First-principles data

BiInTe (bismuth indium telluride) in Pnma
functional: r2SCAN with spin-orbit coupling
E_inv (r2SCAN, negative for inverted bands): 0.31 eV

Bi₄SnTe₇ (bismuth tin telluride) in P3̄m1
functional: r2SCAN with spin-orbit coupling
E_inv (r2SCAN, negative for inverted bands): -0.24 eV

GeIn₂Se in I4̄2d
functional: r2SCAN with spin-orbit coupling
E_inv (r2SCAN, negative for inverted bands): 0.17 eV